{"formula": "vacant oxygen site near the boundary between (001)-oriented SnO and its amorphous Al2O3 overlayer", "case": "2.7 Å into the amorphous Al2O3 from interface 1, total charge 0, reaction: the O vacancy + H2 → 2 H on its cations", "xc": "r²SCAN+rVV10 + harmonic transition-state theory", "remark": "one path at one site in one model; the products have a lower arrangement; only H's modes are counted; no tunnelling; not checked against measurements", "hydrogen-to-deuterium isotope effect on the backward reaction rate at 125 °C": 1.6, "hydrogen-to-deuterium isotope effect on the backward reaction rate at 400 °C": 1.5}
{"formula": "N dangling bond (backed by two Si) near the interface of Si4O5N2 on Si(001)", "case": "3.7 Å into the amorphous Si4O5N2 from interface 2, total charge +1, reaction: N-H → bare N + H on a nearby anion", "xc": "r²SCAN + harmonic transition-state theory", "remark": "one path at one site in one model; the products have a lower arrangement; a carrier stays in the bands, so the reacting atoms have another charge; only H's modes are counted; no tunnelling; not checked against measurements", "hydrogen-to-deuterium isotope effect on the backward reaction rate at 125 °C": 2.5, "hydrogen-to-deuterium isotope effect on the backward reaction rate at 400 °C": 1.9}
{"formula": "Al2SiO5/GaN(0001) interface with a nearby oxygen vacancy", "case": "0.8 Å into the amorphous Al2SiO5 from interface 1, the Ga face, (0001), of GaN against Al2SiO5, total charge +2, reaction: H in the O vacancy + H on a nearby anion → the vacancy + H2", "xc": "r²SCAN + harmonic transition-state theory", "remark": "one path at one site in one model; only H's modes are counted; no tunnelling; not checked against measurements", "hydrogen-to-deuterium isotope effect on the backward reaction rate at 125 °C": 3.1, "hydrogen-to-deuterium isotope effect on the backward reaction rate at 400 °C": 2.4}
{"formula": "near-interfacial V_O in an amorphous La2O3/SiO2 bilayer, both layers amorphous", "case": "1.2 Å into the amorphous SiO2 from interface 1, total charge +1, reaction: Si-H-Si → Si-Si + H on a nearby anion", "xc": "r²SCAN + harmonic transition-state theory", "remark": "one path at one site in one model; an end point may not be fully relaxed; the path dips below its end; the products have a lower arrangement; only H's modes are counted; no tunnelling; not checked against measurements", "hydrogen-to-deuterium isotope effect on the backward reaction rate at 125 °C": 3.4, "hydrogen-to-deuterium isotope effect on the backward reaction rate at 400 °C": 2.1}
{"formula": "•Ga≡As3 defect near the HfO2/GaAs(110) interface", "case": "1.0 Å into the GaAs from interface 2, the lower (110) face of GaAs against HfO2, total charge 0, reaction: Ga• + H2O → Ga-OH + H", "xc": "r²SCAN + harmonic transition-state theory", "remark": "one path at one site in one model; the released atom ends up bonded, not free; only H's modes are counted; no tunnelling; not checked against measurements", "hydrogen-to-deuterium isotope effect on the backward reaction rate at 125 °C": 2.3, "hydrogen-to-deuterium isotope effect on the backward reaction rate at 400 °C": 1.8}
{"formula": "near-interface Si dangling bond with three Si back-bonds at Al2O3/Si(001)", "case": "0.9 Å into the Si from interface 1, the upper (001) face of Si against Al2O3, total charge -1, reaction: Si-H + H in a bond of the channel → bare Si + H2", "xc": "r²SCAN + harmonic transition-state theory", "remark": "one path at one site in one model; the bonds that change differ from those named; the products have a lower arrangement; only H's modes are counted; no tunnelling; the same calculation in HSE06 missed its lab check", "hydrogen-to-deuterium isotope effect on the backward reaction rate at 125 °C": 3.7, "hydrogen-to-deuterium isotope effect on the backward reaction rate at 400 °C": 2.6}
{"formula": "a Si dangling bond (backed by two O and one Si) near the interface of SiO2 on Si(001) (model 2)", "case": "0.9 Å into the amorphous SiO2 from interface 1, total charge 0, reaction: Si-F + H2O → Si-OH + HF", "xc": "r²SCAN + harmonic transition-state theory", "remark": "one path at one site in one model; the products have a lower arrangement; only H's modes are counted, with one too many at the saddle; no tunnelling; not checked against measurements", "hydrogen-to-deuterium isotope effect on the backward reaction rate at 125 °C": 1.1, "hydrogen-to-deuterium isotope effect on the backward reaction rate at 400 °C": 1.1}